SnIr$_{2}$Sr$_{2}$ [C2/c, no. 15], element: Sn by r2SCAN+rVV10, calibrated -> δ$_{IS}$(¹¹⁹Sn) 1.70 mm/s
Hf2Ti2N3 [C2/m] by r2SCAN, from the optical spectrum -> Drude plasma frequency 3.76 eV
CaFe2O4-type Dy$_{2}$BaO$_{4}$ by r2SCAN+rVV10 -> bulk modulus B$_{0}$ 131 GPa
Sc$_{2}$Se$_{2}$S [Fddd, no. 70], temperature: 600, bands: hse06, carriers: electrons, doping: 19 by strained cells' levels (r2SCAN, without spin-orbit coupling) -> deformation potential Ξ of the conduction band 2.8 eV
La$_{3}$PbO$_{2}$ [I4/mmm, no. 139] by DFT (r2SCAN) -> V/N 23.9 Å³ per atom
Sn$_{3}$Cd$_{2}$O$_{8}$ [C2/m, no. 12], wavelength: 300, thickness: 2000, diameter: 80, bias: 5, gap: HSE06, bands: semilocal by a photodiode's simulation (drift-diffusion, with HSE06's gap and AMSET on r2SCAN's bands) -> photodiode 3 dB bandwidth 7.73 GHz, quantum efficiency under 300 nm illumination 100 %, bandwidth-efficiency product (BEP) 7.73 GHz, photocurrent density at saturation 542.2 A/cm²
alpha-K$_{2}$CO$_{3}$ by hybrid DFT (HSE06) -> calculated E$_{g}$ (direct) 5.23 eV
Pd$_{2}$NiTe$_{2}$ [Ibam, no. 72] by DFT (r2SCAN) -> V/N 18.7 Å³ per atom
CdGaON [Pca21] by Boltzmann equation in r2SCAN -> ratio of coherence conductivity κ$_{c}$ to total lattice thermal conductivity κ$_{L}$ at 300 K (BTE with the r2SCAN functional) 1.16 %, ratio of maximum to minimum directional lattice thermal conductivity at 300 K from the Boltzmann transport equation with the r2SCAN functional 1.38, minimum over directions of the r2SCAN lattice thermal conductivity (LTC) at 300 K 12.2 W/m·K, mean phonon Γ/ω at 300 K (r2SCAN BTE) 0.95 %, Tr(κ$_{L}$)/3 at 300 K from DFT (r2SCAN) and the Boltzmann transport equation 14.08 W/m·K
Ga$_{3}$Y$_{4}$Ge [Pmm2, no. 25] by DFT (r2SCAN) (remark: the magnetic order is undecided) -> maximum local moment m$_{max}$ 0.13 μB, magnetisation μ$_{0M}$ 0.08 T, magnitude of the spin polarisation of the Fermi-level density of states 4 %, lowest energy among non-FM spin configurations, referenced to FM 9 meV per magnetic atom
NbCaN₂ [#166] by DFT (r2SCAN) -> bulk modulus B$_{0}$ 206 GPa
AgGe$_{3}$Te$_{4}$ [Pm, no. 6] by Boltzmann equation in r2SCAN -> ratio of coherence conductivity κ$_{c}$ to total lattice thermal conductivity κ$_{L}$ at 300 K (BTE with the r2SCAN functional) 27.52 %, mean phonon Γ/ω at 300 K (r2SCAN BTE) 4.95 %
(010)-oriented Zr$_{3}$Sc$_{2}$N$_{4}$ surface [C2/m, no. 12] by DFT (r2SCAN) -> E$_{surf}$ 1.51 J m⁻²
AuCa$_{3}$ [Pm$\bar{3}$m, no. 221] by DFT (r2SCAN) -> net magnetic moment μ 0.00 μB/atom
wurtz-stannite MgCu$_{2}$SiSe$_{4}$ by r2SCAN+rVV10 -> phononic thermal conductivity κ$_{ph}$ parallel to the crystallographic a axis at 300 K from the BTE at the r2SCAN level 3.75 W/m·K, b-axis lattice thermal conductivity at 300 K from the Boltzmann transport equation with r2SCAN 2.99 W/m·K, κ$_{L}$,c(300 K) from DFT (r2SCAN) + phonon BTE 3.68 W/m·K, cutoff MFP giving half of the total lattice thermal conductivity at 300 K by the BTE with the r2SCAN meta-GGA 115.8 nm, isotopically pure average lattice thermal conductivity at 300 K (r2SCAN, BTE) 3.52 W/m·K, four-phonon scattering fraction for heat-carrying modes at 300 K from the Boltzmann transport equation with r2SCAN 13.6 %
Ga$_{2}$Co$_{3}$Ta [P$\bar{3}$m1, no. 164] by r2SCAN+rVV10 -> net magnetic moment μ 0.34 μB/atom